Within LAK on r2SCAN geometries, a Ga atom (bonded to 5 O at 1.83 to 2.21 Å) in amorphous InGaZnO4 (cooled at 3 K/ps) (defect-free, quenched sample 1) (remark: such values missed their lab check; a learned potential made the glass) is found to have a gallium-71 quadrupolar coupling C_Q of -13.2 MHz.